1. Y6P2Te3S [C2/m, no. 12]: r2SCAN+rVV10 elastic tensor component C44 81.3 GPa, elastic tensor component C55 45.7 GPa, elastic tensor component C66 37.1 GPa, elastic tensor component C15 19.3 GPa, elastic tensor component C25 -12.4 GPa, elastic tensor component C35 -10.0 GPa
2. Sr3YCo2O8 [Pm]: r2SCAN+U partial DOS of Sr 4d states at E_F per eV and Sr atom 0.004, partial DOS of Y 4d states at E_F per eV and Y atom 0.005, partial DOS of Co 3d states at E_F per eV and Co atom 0.14, partial DOS of O 2p states at E_F per eV and O atom 0.055
3. Ce2YN3 [Immm, no. 71]: DFT (r2SCAN) V/N 16 Å^3/atom
4. La4MgMn3O12 [P-1, no. 2]: r2SCAN+U density of electronic states at ε_F 0.068 per eV per atom
5. Cu2MgSnSe4 [Pmn2_1, no. 31]: DFT (r2SCAN) elastic tensor component C11 91.4 GPa, elastic tensor component C12 45.6 GPa, elastic tensor component C13 35.9 GPa, elastic tensor component C22 89.0 GPa, elastic tensor component C23 38.4 GPa, elastic tensor component C33 108 GPa
6. Ta2FeAl3 [P6_3/mmc, no. 194]: DFT (r2SCAN) elastic tensor component C11 338 GPa, elastic tensor component C12 91.1 GPa, elastic tensor component C13 90.8 GPa, elastic tensor component C33 329 GPa, elastic tensor component C44 125 GPa
7. LuPdIn [P-62m, no. 189]: DFT (r2SCAN) volume-specific absorption cross-section σ_abs/V of a small sphere in H₂O (400–700 nm) 19 μm²/μm³, volume-specific absorption cross-section σ_abs/V of a small sphere in H₂O (700–1350 nm) 5.7 μm²/μm³
8. ordered Hf0.5Zr0.5Ru [P4/mmm, no. 123]: DFT (r2SCAN) interband contribution to ε_2 at 0.5 eV 24, interband contribution to ε_2 at 0.75 eV 38, interband contribution to ε_2 at 1 eV 27, interband contribution to ε_2 at 1.25 eV 24, interband contribution to ε_2 at 1.5 eV 22, interband contribution to ε_2 at 2 eV 23
9. SrCrC [P4/nmm]: r2SCAN+rVV10 mean Bader effective charge Q_B of Sr 0.88 e, mean Bader effective charge Q_B of Cr 1.00 e, mean Bader effective charge Q_B of C -1.79 e
10. C14H12CoN4 [C2/c, no. 15]: r2SCAN+rVV10 elastic tensor component C44 2.4 GPa, elastic tensor component C55 10.8 GPa, elastic tensor component C66 8.1 GPa, elastic tensor component C15 -0.5 GPa, elastic tensor component C25 -3.1 GPa, elastic tensor component C35 -4.4 GPa
11. KNaBa2(BO3)2 [C2/m, no. 12]: DFT (r2SCAN) shortest B–O bond length 1.38 Å, shortest Na–O bond length 2.33 Å, shortest K–O bond length 2.61 Å, shortest Ba–O bond length 2.79 Å
12. Ta2NbP [Cmcm, no. 63]: DFT (r2SCAN) real part of the dielectric constant at a wavelength of 633 nm 1.5, imaginary part of the relative permittivity at 633 nm 24
13. Sc3Pt2Ga3 [P-62m, no. 189]: DFT (r2SCAN) elastic tensor component C11 157 GPa, elastic tensor component C12 93.8 GPa, elastic tensor component C13 87.1 GPa, elastic tensor component C33 132 GPa, elastic tensor component C44 70.2 GPa
14. ScGa [P4/mmm, no. 123]: DFT (r2SCAN) ρ × λ (worst axis) 18.1 ×10⁻¹⁶ Ω m²
15. Ag3Te2Se4 [C2/m, no. 12]: r2SCAN+rVV10 ρ × λ (worst axis) 119 ×10⁻¹⁶ Ω m²
16. Na3Ce2(CO3)4F [P6_3/mmc, no. 194]: r2SCAN+U B/G 2.92, longitudinal wave velocity 5.54 km s⁻¹, transverse elastic wave velocity v_t 2.69 km s⁻¹, average sound velocity 3.02 km s⁻¹, T_D 398 K, glass limit of κ_lat 1.2 W/mK
17. Ni2Pt3Au [P4/mmm]: DFT (r2SCAN) elastic tensor component C11 345 GPa, elastic tensor component C12 148 GPa, elastic tensor component C13 186 GPa, elastic tensor component C33 256 GPa, elastic tensor component C44 73.1 GPa, elastic tensor component C66 60.0 GPa
18. RbAg3Se2 [C2/m, no. 12]: DFT (r2SCAN) elastic tensor component C11 63.3 GPa, elastic tensor component C12 21.3 GPa, elastic tensor component C13 21.9 GPa, elastic tensor component C22 62.1 GPa, elastic tensor component C23 22.3 GPa, elastic tensor component C33 42.4 GPa
19. TeS2O8 [C2/m, no. 12]: r2SCAN+rVV10 oxygen 2p occupation number per atom 4.8, mean energy of the filled oxygen 2p states measured from the valence band edge -3.03 eV
20. SrCrTeO6 [P312, no. 149]: DFT (r2SCAN) conduction-band density-of-states effective mass 13 m₀, conduction band effective density of states N_c at 300 K 1.2e+21 cm^-3, energy of the next same-spin conduction band above the lowest conduction band 0.00 eV, hole mass 42 m₀, density of states effective mass of holes 20 m₀, valence-band effective DOS at 300 K 2.2e+21 cm^-3
21. YMg5Pt6 [P2/m, no. 10]: DFT (r2SCAN) width of the hyperbolic region 0.00 eV, mean imaginary part of the interband dielectric function from 800 to 2500 nm 35
22. Ba2Au3Ga6 [P-62m, no. 189]: DFT (r2SCAN) wavelength at the reflectance minimum 470 nm, reflectivity at the bottom of the spectral dip 50 %
23. K8CaSe6 [I-42m, no. 121]: r2SCAN+rVV10 mean Bader effective charge Q_B of K 0.77 e, mean Bader effective charge Q_B of Ca 1.48 e, mean Bader effective charge Q_B of Se -1.28 e
24. SrWON2 [P1, no. 1]: DFT (r2SCAN) G 87.0 GPa, elastic modulus (E) 219 GPa, transverse contraction ratio 0.26, theoretical density 8.13 g/cm³, bulk modulus B 146 GPa, universal anisotropic index 0.76
25. K2ZnTiSe4 [I-4]: r2SCAN+rVV10 conduction-band density-of-states effective mass 0.94 m₀, conduction band effective density of states N_c at 300 K 2.3e+19 cm^-3, energy separation to the next conduction band 0.39 eV, hole mass 2.0 m₀, density of states effective mass of holes 3.2 m₀, valence-band effective DOS at 300 K 1.5e+20 cm^-3
26. Tl2ZnSiTe4 [I-42m]: r2SCAN+rVV10 shifted to the HSE06 gap n_o(589 nm) 3.86, refractive index along the c axis at 589 nm 4.38
27. Sr2Pa2O5Se2 [I4/mmm, no. 139]: DFT (r2SCAN) shortest Pa–O bond length 2.11 Å, shortest Pa–Se bond length 2.91 Å, shortest Sr–O bond length 2.91 Å
28. MnCoAl2 [P4/mmm]: DFT (r2SCAN) bulk modulus B 119 GPa
29. PdPtAuZn [F-43m, no. 216]: DFT (r2SCAN) R(450 nm) 55 %, R(550 nm) 58 %, R(633 nm) 58 %, R(650 nm) 59 %
30. C12H14O16Zn3 [P-1, no. 2]: r2SCAN+rVV10 bulk modulus B 21 GPa
31. La2(C4O4)(SO4)2·4H2O [P2_1/c, no. 14]: r2SCAN+rVV10 mean Bader effective charge Q_B of La 2.36 e, mean Bader effective charge Q_B of H 0.63 e, mean Bader effective charge Q_B of C 0.89 e, mean Bader effective charge Q_B of S 4.10 e, mean Bader effective charge Q_B of O -1.34 e
32. Cu4Ga3AlSe8 [P1]: r2SCAN shifted to the HSE06 gap long-wavelength refractive index 2.76, ε_∞ 7.64, index of refraction at 589 nm 3.09, optical birefringence (λ → ∞) 0.010, optical anisotropy Δn (589 nm) 0.057, E_onset (direct absorption, α = 1/μm) 1.66 eV